amorphous In-Ga-O with In:Ga = 1:1, defect-free | r2SCAN ΔSCF (remark: such values missed their lab check; a learned potential made the glass) | change in the mean binding-energy difference O 1s less In 3d (relative to crystalline In2O3, highest of 4 quenched samples) 0.10 eV | 1σ scatter of the shift in mean BE(O 1s) − mean BE(In 3d) over 4 quenched structures 0.04 eV
amorphous indium gallium zinc oxide with an atomic ratio of In:Ga:Zn = 1:2:1, defect-free | r2SCAN ΔSCF (remark: such values missed their lab check; a learned potential made the glass) | change in the mean binding-energy difference O 1s less In 3d (relative to crystalline In2O3, highest of 4 quenched samples) 0.20 eV | 1σ scatter of the shift in mean BE(O 1s) − mean BE(In 3d) over 4 quenched structures 0.06 eV | change in the mean binding-energy difference O 1s less Zn 2p (relative to crystalline ZnO, mean over 4 quenched samples) -0.26 eV | change in the mean binding-energy difference O 1s less Zn 2p (relative to crystalline ZnO, lowest of 4 quenched samples) -0.36 eV | change in the mean binding-energy difference O 1s less Zn 2p (relative to crystalline ZnO, highest of 4 quenched samples) -0.18 eV | 1σ scatter of the shift in mean BE(O 1s) − mean BE(Zn 2p) over 4 quenched structures 0.08 eV
amorphous indium gallium zinc oxide with an atomic ratio of In:Ga:Zn = 2:1:2, defect-free | r2SCAN ΔSCF (remark: such values missed their lab check; a learned potential made the glass) | change in the mean binding-energy difference O 1s less In 3d (relative to crystalline In2O3, highest of 4 quenched samples) 0.12 eV | 1σ scatter of the shift in mean BE(O 1s) − mean BE(In 3d) over 4 quenched structures 0.05 eV | change in the mean binding-energy difference O 1s less Zn 2p (relative to crystalline ZnO, mean over 4 quenched samples) -0.42 eV | change in the mean binding-energy difference O 1s less Zn 2p (relative to crystalline ZnO, lowest of 4 quenched samples) -0.49 eV | change in the mean binding-energy difference O 1s less Zn 2p (relative to crystalline ZnO, highest of 4 quenched samples) -0.33 eV | 1σ scatter of the shift in mean BE(O 1s) − mean BE(Zn 2p) over 4 quenched structures 0.07 eV
amorphous indium gallium zinc oxide with an atomic ratio of In:Ga:Zn = 1:3:6, defect-free, quenched sample 4 | LAK ΔSCF on r2SCAN geometries (remark: such values missed their lab check; a learned potential made the glass) | Δ[EB(O 1s) − EB(In 3d)] (mean binding energies, relative to crystalline In2O3) 0.35 eV | change in the site-averaged binding-energy spacing ΔEB(O 1s − Ga 2p) on going from crystalline β-Ga2O3 to the sample -0.18 eV | Δ[EB(O 1s) − EB(Zn 2p)] (mean binding energies, relative to crystalline ZnO) -0.25 eV
amorphous indium gallium zinc oxide with an atomic ratio of In:Ga:Zn = 3:1:2, defect-free, quenched sample 5 | HSE06 ΔSCF on r2SCAN geometries (remark: such values missed their lab check; a learned potential made the glass) | Δ[EB(O 1s) − EB(In 3d)] (mean binding energies, relative to crystalline In2O3) 0.09 eV | change in the site-averaged binding-energy spacing ΔEB(O 1s − Ga 2p) on going from crystalline β-Ga2O3 to the sample -0.33 eV | Δ[EB(O 1s) − EB(Zn 2p)] (mean binding energies, relative to crystalline ZnO) -0.28 eV
amorphous indium gallium zinc oxide with an atomic ratio of In:Ga:Zn = 5:1:3, defect-free, quenched sample 3 | HSE06 ΔSCF on r2SCAN geometries (remark: such values missed their lab check; a learned potential made the glass) | Δ[EB(O 1s) − EB(In 3d)] (mean binding energies, relative to crystalline In2O3) -0.03 eV | change in the site-averaged binding-energy spacing ΔEB(O 1s − Ga 2p) on going from crystalline β-Ga2O3 to the sample -0.25 eV | Δ[EB(O 1s) − EB(Zn 2p)] (mean binding energies, relative to crystalline ZnO) -0.35 eV
low-density amorphous InGaZnO4 (5.53 g/cm³), defect-free, quenched sample 3 | HSE06 ΔSCF on r2SCAN geometries (remark: such values missed their lab check; a learned potential made the glass) | Δ[EB(O 1s) − EB(In 3d)] (mean binding energies, relative to crystalline In2O3) 0.17 eV | change in the site-averaged binding-energy spacing ΔEB(O 1s − Ga 2p) on going from crystalline β-Ga2O3 to the sample -0.19 eV | Δ[EB(O 1s) − EB(Zn 2p)] (mean binding energies, relative to crystalline ZnO) -0.34 eV
a-In2O3, defect-free, quenched sample 2 | r2SCAN ΔSCF (remark: such values missed their lab check; a learned potential made the glass) | Δ[EB(O 1s) − EB(In 3d)] (mean binding energies, relative to crystalline In2O3) -0.13 eV
amorphous indium gallium zinc oxide with an atomic ratio of In:Ga:Zn = 1:3:2, defect-free, quenched sample 4 | LAK ΔSCF on r2SCAN geometries (remark: such values missed their lab check; a learned potential made the glass) | Δ[EB(O 1s) − EB(In 3d)] (mean binding energies, relative to crystalline In2O3) 0.44 eV | change in the site-averaged binding-energy spacing ΔEB(O 1s − Ga 2p) on going from crystalline β-Ga2O3 to the sample -0.06 eV | Δ[EB(O 1s) − EB(Zn 2p)] (mean binding energies, relative to crystalline ZnO) -0.13 eV
amorphous indium gallium zinc oxide with an atomic ratio of In:Ga:Zn = 5:1:6, defect-free, quenched sample 2 | LAK ΔSCF on r2SCAN geometries (remark: such values missed their lab check; a learned potential made the glass) | Δ[EB(O 1s) − EB(In 3d)] (mean binding energies, relative to crystalline In2O3) -0.07 eV | change in the site-averaged binding-energy spacing ΔEB(O 1s − Ga 2p) on going from crystalline β-Ga2O3 to the sample -0.24 eV | Δ[EB(O 1s) − EB(Zn 2p)] (mean binding energies, relative to crystalline ZnO) -0.48 eV
amorphous In-Ga-Zn oxide (In:Ga:Zn = 3:1:1), defect-free, quenched sample 2 | HSE06 ΔSCF on r2SCAN geometries (remark: such values missed their lab check; a learned potential made the glass) | Δ[EB(O 1s) − EB(In 3d)] (mean binding energies, relative to crystalline In2O3) -0.11 eV | change in the site-averaged binding-energy spacing ΔEB(O 1s − Ga 2p) on going from crystalline β-Ga2O3 to the sample -0.40 eV | Δ[EB(O 1s) − EB(Zn 2p)] (mean binding energies, relative to crystalline ZnO) -0.46 eV
amorphous In-Ga-O with In:Ga = 3:1, defect-free, quenched sample 1 | HSE06 ΔSCF on r2SCAN geometries (remark: such values missed their lab check; a learned potential made the glass) | Δ[EB(O 1s) − EB(In 3d)] (mean binding energies, relative to crystalline In2O3) -0.01 eV | change in the site-averaged binding-energy spacing ΔEB(O 1s − Ga 2p) on going from crystalline β-Ga2O3 to the sample -0.43 eV
amorphous indium gallium zinc oxide with an atomic ratio of In:Ga:Zn = 10:1:1, defect-free, quenched sample 3 | r2SCAN ΔSCF (remark: such values missed their lab check; a learned potential made the glass) | Δ[EB(O 1s) − EB(In 3d)] (mean binding energies, relative to crystalline In2O3) -0.07 eV | change in the site-averaged binding-energy spacing ΔEB(O 1s − Ga 2p) on going from crystalline β-Ga2O3 to the sample -0.34 eV | Δ[EB(O 1s) − EB(Zn 2p)] (mean binding energies, relative to crystalline ZnO) -0.34 eV
amorphous In-Zn oxide (In:Zn = 1:1), defect-free, quenched sample 2 | r2SCAN ΔSCF (remark: such values missed their lab check; a learned potential made the glass) | Δ[EB(O 1s) − EB(In 3d)] (mean binding energies, relative to crystalline In2O3) -0.14 eV | Δ[EB(O 1s) − EB(Zn 2p)] (mean binding energies, relative to crystalline ZnO) -0.45 eV
amorphous In-Ga oxide (In:Ga = 1:2), defect-free, quenched sample 1 | HSE06 ΔSCF on r2SCAN geometries (remark: such values missed their lab check; a learned potential made the glass) | Δ[EB(O 1s) − EB(In 3d)] (mean binding energies, relative to crystalline In2O3) 0.11 eV | change in the site-averaged binding-energy spacing ΔEB(O 1s − Ga 2p) on going from crystalline β-Ga2O3 to the sample -0.31 eV
amorphous indium gallium zinc oxide with an atomic ratio of In:Ga:Zn = 1:1:4, defect-free, quenched sample 2 | r2SCAN ΔSCF (remark: such values missed their lab check; a learned potential made the glass) | Δ[EB(O 1s) − EB(In 3d)] (mean binding energies, relative to crystalline In2O3) 0.20 eV | change in the site-averaged binding-energy spacing ΔEB(O 1s − Ga 2p) on going from crystalline β-Ga2O3 to the sample -0.42 eV | Δ[EB(O 1s) − EB(Zn 2p)] (mean binding energies, relative to crystalline ZnO) -0.30 eV